DFT results

Calculations on orthorhombic ReTiMo2Te8 (space group Pmm2) with DFT-r2SCAN yield a magnetic moment per atom of 0.06 Bohr magnetons per atom.

With DFT-r2SCAN, we obtain for NaNiCl3 (space group R-3) a magnetic moment per atom of 0.40 Bohr magnetons per atom.

With WC, we obtain for hexagonal NbVCN (space group P-6m2) a magnetic moment per atom of 0.13 Bohr magnetons per atom.

With WC, we obtain for cubic Co4Ti3Ni (space group Im-3m) a magnetic moment per atom of 0.12 Bohr magnetons per atom.

Calculations on triclinic K4CuP2S8 (space group P-1) with DFT-PBEsol yield a magnetic moment per atom of 0.07 Bohr magnetons per atom.

With DFT-PBEsol, we obtain for trigonal HfNb2V3N6 (space group P312) a magnetic moment per atom of 0.03 Bohr magnetons per atom.

With MS1, we obtain for CuPtF6 (space group R-3) (+2% uniaxial strain along [0001], other dimensions held) a magnetic moment per atom of 0.12 Bohr magnetons per atom.

Calculations on monoclinic Nb4Co3Ir5 (space group P2/m) with PBEsol+SOC yield a magnetic moment per atom of 0.17 Bohr magnetons per atom.